According to PET-OMat-S (machine-learned potential), HfZrTaN3 (space group P-3m1) has an elastic constant C44 of 169.2 GPa, a Poisson's ratio (Hill average) of 0.313, a longitudinal speed of sound in a polycrystal of 5.960 km/s, a transverse speed of sound in a polycrystal of 3.111 km/s and an elastic Debye temperature of 459.1 K.